At the DFT (r2SCAN) level, W4Co4B3C in Pm, No. 6 shows a magnetic moment of 0.00 μB per atom.
According to DFT (PBEsol), Y10HfN12 in I4mm, No. 107 has a magnetic moment of 0.00 μB per atom.
According to DFT (r2SCAN), RbKO in Pnma, No. 62 has a magnetic moment of 0.00 μB per atom.
According to HSEsol, BaMg16Zn15Te32 in P-42m, No. 111 has a magnetic moment of 0.00 μB per atom.
According to DFT (r2SCAN), Mo3Ge in P4/nmm, No. 129 has a magnetic moment of 0.00 μB per atom.
According to DFT (r2SCAN), TiAl3-type TaPt3 has a magnetic moment of 0.00 μB per atom.
At the DFT (r2SCAN) level, YMnBi2 in P-3m1, No. 164 shows a magnetic moment of 1.02 μB per atom.
At the optB86b-vdW level, Hf3Te2 in P4/mnc, No. 128 shows a magnetic moment of 0.00 μB per atom.
According to r²SCAN+rVV10, Hf2WTe2 in I4/mmm has a magnetic moment of 0.00 μB per atom.
At the DFT (r2SCAN) level, CsLuHf2O6 in P-31m shows a magnetic moment of 0.00 μB per atom.
According to DFT (r2SCAN), KBiTe2 in R-3m has a magnetic moment of 0.00 μB per atom.
According to HSEsol, half-Heusler MgNiSb in F-43m, No. 216 has a magnetic moment of 0.00 μB per atom.
According to r²SCANh, K3WAsSe3 in Pnma has a magnetic moment of 0.00 μB per atom.
According to DFT (r2SCAN), SnB6 in R-3m, No. 166 has a magnetic moment of 0.00 μB per atom.
According to DFT (r2SCAN), Re3MnIr4 in Pmm2, No. 25 has a magnetic moment of 0.00 μB per atom.
According to vdW-DF-cx, Bi2Se2S in Pnma, No. 62 has a magnetic moment of 0.00 μB per atom.